Crystal & Theory & Work of separation [J/m²] & Shortest distance across [Å] & Interface dipole [eV] \\
\hline
TiO$_2$(110) (P4$_2$/mnm)/Ca$_3$AsN(110) & r²SCAN+rVV10 & 1.34 & 2.27 & 2.55 \\